{"compound": "α-cristobalite SiO2(101) with 4.9 NH2 per nm²", "system": "reaction Ru(tmm)(CO)3 → Ru(tmm)(CO)2* + CO (Ru(tmm)(CO)3 = tricarbonyl(trimethylenemethane)ruthenium), 1.63 nm² cell", "method": "r²SCAN+rVV10", "remark": "the slab has a lower form; the surface is metastable, as it has a lower form", "Ru–N separation at the saddle point for the bond that forms [angstrom]": 2.81, "dTS(Ru–C) of the bond cleaved in the reaction [angstrom]": 2.60, "lower bound on the imaginary frequency along the reaction coordinate at the transition state [cm⁻¹]": 137, "zero-point energy correction to the transition-state energy relative to the separated reactants [eV]": -0.03}
{"compound": "amorphous HfO2 with 6.7 OH per nm²", "system": "HfCl4 adsorbed on a full inhibitor layer of butyltrihydroxysilane (bound by Si(nBu)(OH)3 + OH* → SiC4H11O3* + H2O; 4.2 per nm²), 1.19 nm² cell", "method": "r²SCAN+rVV10", "remark": "one patch of a glass that a learned potential made; the reference layer relaxed to a lower form", "closest approach of the molecule's Hf to any inhibitor H atom [angstrom]": 3.17, "z-position of the precursor Hf relative to the top heavy atom of the undisturbed layer [angstrom]": 0.2, "total Bader charge of the adsorbed molecule [e]": 0.01}
{"compound": "clean (100) surface of TiN", "system": "tricarbonyl(cycloheptatriene)molybdenum adsorbed on a full inhibitor layer of aniline (bound by aniline → C6H6N* + ½ H2; 4.5 per nm²), simulation cell cross-section 1.78 nm²", "method": "rev-vdW-DF2//r²SCAN+rVV10", "remark": "not checked against measurements", "molecular adsorption energy, E(surface + molecule) − E(surface) − E(molecule) [eV]": -0.44}
{"compound": "amorphous MoO3 surface bearing 4.1 OH groups per square nanometer, a model of the native oxide on Mo metal", "system": "reaction O-[C4H12NSi]* + Ru(EtCp)2 → O-Ru(EtCp)* + [C4H12NSi]EtCp (Ru(EtCp)2 = bis(ethylcyclopentadienyl)ruthenium) at a full inhibitor layer of bis(dimethylamino)dimethylsilane (bound by SiMe2(NMe2)2 + H* → SiC4H12N* + C2H7N; 2.0 per nm²), 1.46 nm² slab cell, gas phase at 10 Pa", "method": "transition-state theory on HSE06-D3(BJ)//r²SCAN+rVV10", "remark": "not checked against measurements; a structure isn't fully relaxed; from a constrained structure, not a true saddle; one patch of a glass that a learned potential made; with estimated vibrations", "log10 of the net turnover frequency in s⁻¹ at 150 °C, neglecting competing reactions": -33.8, "log10 of the net turnover frequency in s⁻¹ at 250 °C, neglecting competing reactions": -27.1, "log10 of the net turnover frequency in s⁻¹ at 350 °C, neglecting competing reactions": -22.7}
{"compound": "bare W(110) surface", "system": "reaction HfCl4 → HfCl3* + Cl* at a full inhibitor layer of 1,2-ethanedithiol (bound by ethanedithiol → C2H5S2* + ½ H2; 3.4 per nm²), less one molecule per cell,, 1.48 nm² slab cell, gas phase at 10 Pa", "method": "transition-state theory on r²SCAN+rVV10", "remark": "not checked against measurements; an unconfirmed saddle; with estimated vibrations", "activation energy for reaction out of the adsorbed state from the Arrhenius equation at 250 °C [eV]": 0.41, "log10 of the pre-exponential factor for the reaction from the adsorbed state in s⁻¹ at 250 °C": 13.1, "log10(k/s⁻¹) from the adsorbed state at 250 °C": 9.1, "log10 of the rate constant of the reverse reaction in s⁻¹ at 250 °C": 12.6, "log10(r_fwd / s⁻¹) per site at 250 °C, reverse reaction neglected": 4.1}
{"compound": "bare Ru(0001)", "system": "reaction [C4H9S]* + TaCl5 → Cl* + [C4H9S]TaCl4 at a full inhibitor layer of butanethiol (bound by BuSH → C4H9S* + ½ H2; 5.7 per nm²), 1.57 nm² cell", "method": "rev-vdW-DF2//r²SCAN+rVV10", "remark": "not checked against measurements; from a constrained structure, not a true saddle; the top may be a constrained point on the way into the layer", "transition-state energy referenced to the reactants at infinite separation [eV]": 1.85}
{"compound": "bare Cu(111) surface", "system": "RuO4 adsorbed on a full inhibitor layer of butyltrihydroxysilane (bound by Si(nBu)(OH)3 → SiC4H11O3* + ½ H2; 5.4 per nm²), simulation cell cross-section 1.48 nm²", "method": "transition-state theory on r²SCAN+rVV10", "remark": "not checked against measurements; the reference layer relaxed to a lower form; with estimated vibrations", "molecular desorption activation energy from the local Arrhenius slope at 250 °C [eV]": 0.46, "log10 of the prefactor of molecular desorption in s⁻¹ at 250 °C": 15.4, "log10 of the molecular desorption rate constant in s⁻¹ at 150 °C": 9.9, "log10 of the molecular desorption rate constant in s⁻¹ at 250 °C": 11.0, "log10 of the molecular desorption rate constant in s⁻¹ at 350 °C": 11.7}
{"compound": "bare Co(0001) surface", "system": "reaction MoCl5 → MoCl4* + Cl* at a full inhibitor layer of butylphosphonic acid (bound by BuPO3H2 → PC4H10O3* + ½ H2; 5.4 per nm²), 1.47 nm² slab cell, gas phase at 10 Pa", "method": "transition-state theory on rev-vdW-DF2//r²SCAN+rVV10", "remark": "not checked against measurements; a surface atom is drawn up, over an unknown barrier; an upper limit; from a constrained structure, not a true saddle; the true top may be higher; with estimated vibrations", "log10 of the reaction probability per impingement at T = 400 °C": -34.1}